We ran r²SCAN+rVV10 on a free-standing (-101) film of 8 cation layers cut from monoclinic (P21/c) HfO2 (1×2 cell, bare) (remark: not checked against measurements) and found that its diagonal component of the surface stress tensor along the 5.18 Å cell edge (tension positive) is -2.32 N/m, its in-plane surface stress normal to the 5.18 Å lattice vector (positive = tensile) is 5.34 N/m and its magnitude of the surface stress fxy (x along the 5.18 Å cell edge) is 0.00 N/m.

We ran harmonic transition-state theory on RPBE//rev-vdW-DF2 on COOH* dissociation into CO* and OH* on W(110) and found that its log10 k_fwd (s⁻¹) at 200 °C is 9.1, its log10 k_fwd (s⁻¹) at 300 °C is 9.8, its log10 k_fwd (s⁻¹) at 400 °C is 10.3 and its log10 of the reverse reaction rate per site in s⁻¹ at unit coverages and 300 °C is 0.4.